1. short-circuited metal-ferroelectric-metal capacitor with (001)-oriented Pca21 HfO₂ and RuAl(110) electrodes, 8 cation planes thick, CsCl-type RuAl strained to fit the film, abrupt single-domain model, polarization counted from cubic fluorite, polarized from bottom to top, with one O moved from the film's outermost layer into the electrode at the top interface, one per 79 Å², neutral cell: r2SCAN+rVV10 (remark: not checked against measurements) number of electrons that the defect gives the bottom electrode's own atoms (Bader) -0.01, number of electrons that the defect gives the top electrode's own atoms (Bader) -0.52, Bader charge of the moved O -1.40 e, depth of the moved O past the electrode's first metal plane 1.32 Å